Computed values

We ran r2SCAN+rVV10//rev-vdW-DF2 on the reaction Mo(acac)3(g) + 18 N2O(g) → Mo(s) + 9 CO2(g) + 6 CO(g) + 21/2 H2(g) + 18 N2(g) (acac: acetylacetonate) (remark: this method missed its lab check, putting depositions too far uphill) and found that its ΔEel for the reaction is -29.95 eV, its Gibbs free energy of reaction at 200 °C and 1 bar partial pressure of each gas is -49.64 eV, its Gibbs free energy of reaction at 300 °C and 1 bar partial pressure of each gas is -53.07 eV and its Gibbs free energy of reaction at 400 °C and 1 bar partial pressure of each gas is -56.55 eV.
We ran RPBE//rev-vdW-DF2 on the reaction Ru(cymene)(chd)(g) + 21 H2(g) → Ru(s) + 16 CH4(g) (chd: 1,3-cyclohexadiene, cymene: p-cymene) (remark: this method missed its lab check, putting depositions too far uphill) and found that its ΔEel for the reaction is -18.34 eV, its Gibbs free energy of reaction at 200 °C and 1 bar partial pressure of each gas is -13.07 eV, its Gibbs free energy of reaction at 300 °C and 1 bar partial pressure of each gas is -12.58 eV and its Gibbs free energy of reaction at 400 °C and 1 bar partial pressure of each gas is -12.03 eV.